## Y3Rh2Ag in P4/mmm
r2SCAN meta-GGA results
density of states within about 0.2 eV of the Fermi energy: 0.588 states/eV per atom
direction-averaged Drude plasma frequency: 4.879 eV
ħω_p,ab: 5.016 eV
c-axis Drude plasma frequency: 4.593 eV
direction-averaged ρλ: 12.74 10⁻¹⁶ Ω m²
in-plane ρλ product: 11.67 10⁻¹⁶ Ω m²

## CsRbAu2H6 in I-4m2
BLYP results
computed band-gap energy: 3.10 eV

## ordered In0.5Al0.5Sb0.25As0.75 in Cm
DFT (PBEsol) results
remark: doubtful: the gap is so narrow that the bands may be inverted
effective mass of electrons: 0.04 mₑ

## Pd3O4 in Cmmm
r²SCAN+rVV10 results
enthalpy of formation: -0.31 eV atom⁻¹